Q: What does r²SCAN+SOC give for p-type transport in CdInPS (space group R3m, No. 160)?
A: The Seebeck coefficient at room temperature and a carrier concentration of 1e+18 cm⁻³ is 467 μV K⁻¹, the Seebeck coefficient at room temperature and a carrier concentration of 1e+19 cm⁻³ is 282 μV K⁻¹, the Seebeck coefficient at room temperature and a carrier concentration of 1e+20 cm⁻³ is 138 μV K⁻¹ and the Seebeck coefficient at room temperature and a carrier concentration of 1e+21 cm⁻³ is 44 μV K⁻¹.

Q: What does r²SCAN+SOC give for Ba2Bi2O2Se3 (space group C2/m, No. 12) (remark: The undoped crystal's own electrons and holes change the coefficient by 10 μV/K or more up to 10¹⁸ per cm³ at 900 K, and the second set's often at heavier doping and lower temperature too. Those values hang on the gap, and on giving electrons and holes the same relaxation time. r2SCAN usually makes a gap too narrow. HSE06 gives these bands a gap of 1.42 eV)?
A: The σ/τ (undoped, 600 K) is 0.00010 ×10¹⁸ per Ω m s and the σ/τ (undoped, 900 K) is 0.0084 ×10¹⁸ per Ω m s.